DFT results

1. O₆PdPtTe₂ (P1̄): rVV10 mean electron mass 0.93 m_e